According to DFT (PBEsol), AlB₄NAs₄ [R3m, no. 160] (pressure: 5 GPa) (remark: doubtful) has a density of states within about 0.2 eV of the Fermi level of 0.212 states/eV per atom.